| Compound | Space group | System | Method | Result | experimental value |
|---|---|---|---|---|---|
| LaFe2TiO6 | #156 | in the LaLu2TiO6 lattice | r2SCAN+rVV10 | magnetic moment per atom 0.90 μB/atom | - |
| tsumoite (BiTe) | - | biaxial ε∥ = +1.2%, (0001) plane | PBE+D3(BJ) | cell length a 4.478 angstrom; unit-cell edge length c 23.52 angstrom; D_calc 8.210 g/cc; avg. NN distance rNN 3.113 angstrom; d_min(Te–first shell) 3.084 angstrom; distance from Te to its farthest first-shell neighbor 3.261 angstrom | unstrained BiTe (P-3m1): a = 6.47 Å (298 K); unstrained BiTe (tsumoite, hexagonal, P-3m1): density = 8.16 g/cm³ |
| MgCdTe2 | #115 | - | PBE0@PBE | calculated band-gap energy 2.94 eV | - |
| ScAl3O6 | #164 | under an applied pressure of 4 GPa | DFT (PBE) | cell length a 3.118 angstrom; unit-cell edge length c 11.62 angstrom; D_calc 3.765 g/cc; avg. NN distance rNN 1.896 angstrom; d_min(Al–first shell) 1.800 angstrom; distance from Al to its farthest first-shell neighbor 2.019 angstrom | - |